When a Ga atom (bonded to 4 O; 3.80 Å from the defect) at an O vacancy (charge 0; the missing O was bonded to 3 Ga; nearest metals Ga at 1.5 Å, Ga at 1.6 Å, Ga at 2.3 Å, In at 3.5 Å and Ga at 3.7 Å) in amorphous In-Ga-O with In:Ga = 1:5 is calculated with r2SCAN meta-GGA (remark: not checked against measurements; a learned potential made the glass; with the core hole its sign may differ), the initial-state ΔBE(Ga 1s) vs. the Ga mean in the defect-free film is 0.43 eV and the Ga 1s BE shift (initial state only, same atom, defective minus pristine) is -0.12 eV.